Computed values

Compound, Case, Theory, Remark, Result
a-HfO2 (6.7 OH/nm²), "reaction C5H10F3OSi* + H* → C5H11F3OSi at a full inhibitor layer of (dimethylamino)dimethyl(3,3,3-trifluoropropyl)silane (bound by SiMe2(C2H4CF3)(NMe2) + H* → SiC5H10F3* + C2H7N; 1.7 per nm²), 1.19 nm² cell", transition-state theory on optB88-vdW//r²SCAN+rVV10, r2SCAN+rVV10 missed its lab check on layers' densities and losses; one patch of a glass that a learned potential made, "Arrhenius activation energy in the forward direction at 250 °C 0.67 eV; log10 of the forward rate constant in s⁻¹ at 250 °C 6.3; Arrhenius desorption energy E_des of the gaseous product, T = 250 °C 1.62 eV; log10 of the desorption rate constant of the gaseous product in s⁻¹ at 250 °C 3.9"
Ru(0001) (clean surface), "reaction C6H17N2Si* → CH2* + C5H15N2Si* at a full inhibitor layer of bis(dimethylamino)dimethylsilane (bound by SiMe2(NMe2)2 → SiC6H17N2* + ½ H2; 1.9 per nm²), 1.57 nm² cell", transition-state theory on r²SCAN+rVV10, this method missed its lab check on layers' densities and losses; with estimated vibrations, "Arrhenius activation energy in the forward direction at 250 °C 0.17 eV; log10 of the forward Arrhenius prefactor in s⁻¹ at 250 °C 12.8; log10 of the forward rate constant in s⁻¹ at 250 °C 11.1; log₁₀ of the forward reaction rate per surface site (s⁻¹) at 250 °C, back reaction ignored 11.1"